Calculated properties

compound & space group & case & method & distance between the Ga-N neighbours that the load stretches most (at 17.5% shear strain) [Å] & distance between the Ga-N neighbours that the load stretches most (at 21% shear strain) [Å] & distance between the Ga-N neighbours that the load stretches most (at 24.5% shear strain) [Å] & distance between the Ga-N neighbours that the load stretches most (at 28% shear strain) [Å] & distance between the Ga-N neighbours that the load stretches most (at 31.5% shear strain) [Å] & distance between the Ga-N neighbours that the load stretches most (at 33.3% shear strain) [Å] \\
\hline
gallium(III) nitride & P63mc, #186 & WZ, (0001)[1-100] shear loading, other σ_ij = 0 & r2SCAN & 1.982 & 1.997 & 2.015 & 2.034 & 2.064 & 2.090 \\